Calculated properties

We ran PBEsol on Ca3InO4 (space group Pm-3m) (wavelength: 633, thickness: 10) and found that its CIELAB a* is -5, its CIELAB yellow-blue coordinate b* is -19, its chroma C* is 19, its fraction of incident solar radiation absorbed by a flat surface is 66 %, its daylight transmittance at a film thickness of 10 nm is 95 % and its hyperbolic bandwidth is 0.00 eV.

When PbZnO2 (space group Cmcm, no. 63) is calculated with HSE06, the magnetic moment is 0.0 μB per atom.

When SrCa3Al3Si5 (space group P3m1, no. 156) is calculated with r2SCAN, the average volume per atom is 22 Å3/atom.

When LaCuO2 (space group Pa-3, no. 205) is calculated with r2SCAN+U, the computed smallest direct band-gap energy Eg,dir is 3.55 eV.

We ran PBEsol on Cu3TeSe2 (space group Imm2, no. 44) and found that its magnetic moment is 0.0 μB per atom.

When CdSn3GeTe2Se3 (space group P3m1, no. 156) is calculated with r2SCANh, the computed smallest direct band-gap energy Eg,dir is 1.35 eV, the computed band gap with SOC is 1.09 eV, the mass per unit volume is 5.85 g cm⁻³ and the energy above the lowest-energy combination of other phases is 56 meV per atom.

We ran r2SCAN on Pa3Rh3Sb4 (space group R3m, no. 160) and found that its average volume per atom is 27 Å3/atom.

We ran r2SCAN+rVV10 on Zn4Sb2Te3 (space group P-4m2, no. 115) and found that its average volume per atom is 30 Å3/atom.

When PbHfO3 (lead hafnium oxide) (space group I4/m, no. 87) is calculated with r2SCAN, the mass per unit volume is 8.46 g cm⁻³ and the cohesive energy per atom is 6.23 eV atom⁻¹.

We ran r2SCAN on Na3PtIn (space group P-6m2) and found that its ΔHf is -0.2 eV atom⁻¹.

When Li2Mn(CO3)F2 (space group Pbam) is calculated with r2SCAN, the magnetic moment is 0.0 μB per atom.

We ran G0W0@r2SCAN on C15 ZrV2 (start: r²SCAN) and found that its inelastic lifetime τ of 2 eV electrons in the G0W0 approximation is 6.0 fs, its G₀W₀ IMFP for 2 eV electrons is 1.2 nm, its hot-hole lifetime at 2 eV (G0W0) is 1.9 fs, its hole IMFP at 2 eV (G0W0) is 0.5 nm and its G₀W₀ IMFP for 5 eV electrons is 0.4 nm.

When BaTaO3 (space group Pm-3m, no. 221) is calculated with r2SCAN, the magnetic moment is 0.0 μB per atom.

We ran HSE06 on CuGe2O5 (space group Pmma, no. 51) and found that its computed smallest direct band-gap energy Eg,dir is 4.28 eV, its mass per unit volume is 4.35 g cm⁻³ and its energy above the lowest-energy combination of other phases is 28 meV per atom.

When La5V2O12 (space group C2) is calculated with Boltzmann equation in r2SCAN+U, the off-diagonal share of the phonon thermal conductivity at 300 K in an r2SCAN+U BTE calculation is 21.62 % and the r2SCAN+U average phonon linewidth-to-frequency ratio at 300 K is 4.6 %.

When SrNi9 (space group P-6, no. 174) is calculated with r2SCAN, the mass per unit volume is 6.91 g cm⁻³, the energy above the lowest-energy combination of other phases is 40 meV per atom, the cohesive energy per atom is 4.34 eV atom⁻¹ and the DOS at the Fermi level is 1.08 per eV per atom.